Formula; Symmetry; Case; Method; Remark; Result
pyrite-type SiN2; -; -2.4% axial strain in the [001] direction; r²SCAN; doubtful; hole conductivity effective mass (directional harmonic mean) 0.715 m_e
C12H14N4O6Zn; No. 2; under 2 GPa pressure; rVV10; doubtful; hole conductivity effective mass (directional harmonic mean) 2.652 m_e
CrBrI2; No. 63; -; rVV10; not the ground state; "hole conductivity effective mass (directional harmonic mean) 3.715 m_e; largest atomic spin magnetic moment 2.925 Bohr magnetons; ΔE (vs. Ama2 phase) -4.81 meV/atom"
rhombohedral Al4C3; -; sheared by +1.12% between the [0001] and [11-20] axes; r²SCAN; -; "hole conductivity effective mass (directional harmonic mean) 0.749 m_e; strain energy Es 0.516 meV/atom; shear stress σs 1.298 GPa"
TiZrSnSe6; No. 8; -; r2SCAN+rVV10; doubtful: the gap is so narrow that the bands may be inverted; hole conductivity effective mass (directional harmonic mean) 0.552 m_e
C2H5O3Re; P21/c; at 6 GPa; SCAN; doubtful; hole conductivity effective mass (directional harmonic mean) 3.236 m_e
In2Ge2O7; No. 12; under 9 GPa pressure; LDA; -; hole conductivity effective mass (directional harmonic mean) 1.642 m_e
BaSrTl2I6; R3; +4.5% uniaxial strain along [0001]; SCAN; -; "hole conductivity effective mass (directional harmonic mean) 0.861 m_e; median optical transition energy E_med 6.122 eV; strain energy Es 1.919 meV/atom; uniaxial stress (tension positive) 0.295 GPa"
PbLiBr3; No. 221; -; TASK; -; hole conductivity effective mass (directional harmonic mean) 0.176 m_e
Be2CdS3; No. 9; keeping the MgBe2S3 lattice; GGA-PBEsol; -; "hole conductivity effective mass (directional harmonic mean) 0.568 m_e; median optical transition energy E_med 6.559 eV"
HfAl2PbO6; No. 38; -; r²SCAN; doubtful; hole conductivity effective mass (directional harmonic mean) 1.216 m_e
α-cristobalite GeO2; No. 92; -; r²SCAN; -; hole conductivity effective mass (directional harmonic mean) 2.639 m_e